At the GGA-PBEsol level, vacancy-mediated Sn diffusion on the Si sublattice in 4H-SiC (path: the lowest for long-range travel within one plane, charge 0) (remark: a rival form or path lies close; the supercell may bias an open shell's anisotropy; not checked against measurements) shows a slope of the migration barrier with tensile biaxial strain in the (001) plane of -335 meV/%, a slope of the migration barrier with tensile strain under uniaxial stress along [100] (minimum over orientations) of -194 meV/% and a slope of the migration barrier with tensile strain under uniaxial stress along [100] (maximum over orientations) of -27 meV/%.
According to HSE, vacancy-mediated Fe diffusion on the Al sublattice in AlN (path: the lowest for long-range travel within one plane, charge -3) (remark: a rival form or path lies close; the supercell may bias an open shell's anisotropy; not checked against measurements) has a slope of the migration barrier with tensile biaxial strain in the (001) plane of 165 meV/%, a slope of the migration barrier with tensile strain under uniaxial stress along [100] (minimum over orientations) of 7 meV/% and a slope of the migration barrier with tensile strain under uniaxial stress along [100] (maximum over orientations) of 161 meV/%.
According to HSE, interstitial vanadium diffusion in monoclinic HfO2 (P2_1/c) (path: the lowest for long-range travel along one line, charge +2) (remark: a rival form or path lies close; the supercell may bias an open shell's anisotropy; not checked against measurements) has a slope of the migration barrier with tensile biaxial strain in the (001) plane of -123 meV/% and a slope of the migration barrier with tensile strain under uniaxial stress along [100] of -114 meV/%.